| Crystal | Space group | measured | Theory | Remark | Magnetic moment [Bohr magnetons per atom] |
|---|---|---|---|---|---|
| CsCl-type HfCo | - | - | revPBE+D3 | - | 0.45 |
| L21 Ni2NbAl | - | - | revTPSS | - | 0.00 |
| double perovskite barium nickel tungstate | - | - | r2SCAN+D4 | in its own antiferromagnetic order | 0.00 |
| 1T-nickel ditelluride | - | - | BLYP | - | 0.00 |
| YMnO3 | P63cm | YMnO3 (hexagonal, P63cm): saturation moment per atom 0.04 μB (in a saturating field, average per Mn over oxygen-deficient strained film on Al2O3 with coexisting ferromagnetic and antiferromagnetic regions, SQUID magnetometry) | MS2 | in its own antiferromagnetic order | 0.00 |
| Sc3CrO6 | R-3, rhombohedral | - | DFT (PBE) | in its own antiferromagnetic order | 0.00 |
| Cr5B3 | I4/mcm | - | RPBE | - | 0.00 |
| CeOs4P12 | Im-3 | - | DFT (r2SCAN) | in its own antiferromagnetic order | 0.00 |
| Magnéli phase W10O29 | - | - | HSEsol | - | 0.00 |
| UB2 (uranium diboride) | P6/mmm, hexagonal | - | HSE06+D3 | in its own antiferromagnetic order | 0.00 |
| lacunar spinel GaNb4S8 | - | - | vdW-DF-cx | - | 0.00 |
| double perovskite Ba2YbTaO6 | - | - | r2SCAN0 | - | 0.10 |
| perovskite YbFO | - | saturation moment per atom 0.009 μB (orthoferrite, in a saturating field, weak ferromagnetic moment of canted antiferromagnet) | PBE+D3 | - | 0.73 |
| alpha-VIr | - | - | BLYP | - | 0.00 |
| C16 Zr2Ni | I4/mcm, tetragonal | - | HSEsol | - | 0.00 |
| skutterudite LaRu4P12 | - | - | DFT (PBEsol) | - | 0.00 |